Simulation summary

* Mo₃Ag in P2/m, under uniaxial strain of -1.5% in the [100] direction: EAM (force field) total energy per atom referenced to zero strain 2.832 meV/atom, uniaxial stress (tension positive) -3.650 GPa
* InF₃ in R3̄c: revTPSS (remark: doubtful) mh* (harmonic average over directions) 3.050 m0
* CoNiSi4 in R-3m, -2.4% biaxial strain in the (0001) plane: DFT-PBE mean atomic volume 12.8 A^3/atom
* NaYF₄ in R3̄m, under uniaxial strain of +1.5% in the [0001] direction: DFT-PBE (remark: without LO-TO splitting) highest phonon wavenumber at q = 0 (without LO–TO splitting) 431 cm-1
* SnHgSeTe in Pmm2: DFT (r2SCAN) mean atomic volume 29.2 A^3/atom
* Co₃Ni₃Sb₂ in P4mm: SevenNet-l3i5 (machine-learned potential) mean atomic volume 12.8 A^3/atom
* Pb₅STe₄ in I4/mmm, (001) biaxial strain, ε = +2%: DFT (r2SCAN) mh* (harmonic average over directions) 0.131 m0
* MgMn₄S₆ in R3̄, (0001)-plane biaxial strain: -3.6%, cell clamped out of plane: DFT-PBE DOS within ~0.4 eV of EF 0.597 states/eV per atom, spin polarization ratio near the Fermi energy 0.28 %, largest on-site spin moment 2.764 μB
* In₃PAsSb in P3m1: PET-OMAD-S (machine-learned potential) mean atomic volume 29.2 A^3/atom
* 8H-ZnS: HSE06@PBE calculated smallest direct gap 3.343 eV; vs experimental value: band gap = 3.83 eV (8H)
* MoFe₂Al in Fm3̄m, at the lattice parameters of CrFe₂Al: DFT-PBEsol C12 329.5 GPa, C44 166.8 GPa, largest on-site spin moment 0.378 μB, polycrystalline Poisson's ratio ν (Hill average) 0.367, vL (polycrystal) 7.567 km/s, transverse elastic wave velocity in the polycrystal 3.471 km/s
* AlPN₂, sheet, biaxial in-plane strain ε = +0.8%: PBE+D4 (remark: doubtful) mh* (harmonic average over directions) 1.594 m0